Simulation summary

Compound	Space group	System	Method	Remark	Result
monoclinic ordered W₀.₅Mo₀.₅S₁.₅Se₀.₅	Pm	two-dimensional structure, 1 layer	rev-vdW-DF2	-	hole effective mass (harmonic mean over directions) 0.530 m0
rhombohedral Te₂As₂S	R-3m	two-dimensional structure, 2 layers	r²SCAN+D3(BJ)	doubtful	hole effective mass (harmonic mean over directions) 0.276 m0
LaAt3	Cmcm	sheet, 2 layers	GAM	-	hole effective mass (harmonic mean over directions) 0.348 m0
ZnGa4As4S	R3m	-	r²SCAN+D3(BJ)-ATM	-	hole effective mass (harmonic mean over directions) 0.171 m0
trigonal RbCdInBr₆	P312	-	GGA-PBEsol	doubtful	hole effective mass (harmonic mean over directions) 3.771 m0
Fe2Si3Ge5As3P5	P1	-	PBEsol+U	-	hole effective mass (harmonic mean over directions) 0.343 m0; median optical transition energy 3.486 eV
rhombohedral Na₂TiTeO₆	R-3	-	LDA	-	hole effective mass (harmonic mean over directions) 2.216 m0
ZrS2	R-3m	sheet, 2 layers	LDA	-	hole effective mass (harmonic mean over directions) 0.236 m0